DFT results

We ran PET-OMat-S (machine-learned potential) on CdHg4S5 (I-4m2) (+4.5% uniaxial strain along [110]) and found that its average volume per atom is 27.0 Å³/atom.
We ran PBE+U on Mg2VO4 (I4_1/amd) and found that its average volume per atom is 10.7 Å³/atom.
When Al2PAs (R3m) (-3% uniaxial strain along [0001]) is calculated with GFN1-xTB (tight binding), the average volume per atom is 21.1 Å³/atom.
When Ba7CaPb8O24 (Pm-3m) is calculated with GGA-PBE, the average volume per atom is 16.3 Å³/atom.